| Compound | Space group | Case | Method | Result |
|---|---|---|---|---|
| LiAlSnS4 | I-4 | - | r2SCAN+rVV10 | density 2.92 g/cm³; energy above competing phases 47 meV/atom; cohesive energy 4.04 eV/atom |
| Ca$_{2}$PtSi$_{2}$ | Immm, no. 71 | (121) surface | r2SCAN | work function 3.08 eV |